Simulation summary

## substitutional O at the N site in an amorphous Ta₂O₅ stack between TiN(001) electrodes with 5.2 extra O/nm², topmost electrode plane facing the oxide at interface 1, 5 Ti ligands, Ns = 8.6×10¹³ cm⁻²
r2SCAN results
remark: one site in one model
length of the O atom's shortest bond, to Ti: 2.03 Å
Bader charge of the O atom: -1.36 e

## interstitial oxygen in an m-HfO₂(010) stack contacted on both sides by TiN(001) electrodes, with an O excess of 7.5 nm⁻², embedded 2.4 Å in the electrode at interface 1, 9.4×10¹³ cm⁻²
r2SCAN results
remark: one site in one model; the defect moves or rebonds away from this site
length of the O atom's shortest bond, to Ti: 2.09 Å
Bader charge of the O atom: -1.41 e

## substitutional O at the C site in an amorphous HfO₂ stack between Ti₃AlC(001) electrodes, at a depth of 2.0 Å into the electrode from interface 1, bonded to 6 Ti, 7.2×10¹³ cm⁻²
r2SCAN results
remark: one site in one model
length of the O atom's shortest bond, to Ti: 2.06 Å
Bader charge of the O atom: -1.54 e

## O on N's site in a stack of amorphous HfO2 and amorphous SiO2 between TiN(001) electrodes with 1.7 more O per nm², in the electrode's outer plane at interface 1 (with the amorphous HfO2), at a site bonded to 5 Ti, 8.6×10¹³ per cm²
r2SCAN results
remark: one site in one model
length of the O atom's shortest bond, to Ti: 2.08 Å
Bader charge of the O atom: -1.39 e

## O on N's site in a stack of orthorhombic Hf0.5Zr0.5O2 between TiN(111) electrodes with 5.6 more O per nm², at a depth of 1.1 Å into the electrode from interface 1, bonded to 6 Ti, 6.3×10¹³ cm⁻²
r2SCAN results
remark: one site in one model
length of the O atom's shortest bond, to Ti: 2.12 Å
Bader charge of the O atom: -1.47 e

## O on N's site in a stack of monoclinic ZrO2(010) between TiN(001) electrodes, 4.2 Å inside the electrode from interface 1, at a site bonded to 6 Ti, 9.2×10¹³ per cm²
r2SCAN results
remark: one site in one model
length of the O atom's shortest bond, to Ti: 2.16 Å
Bader charge of the O atom: -1.46 e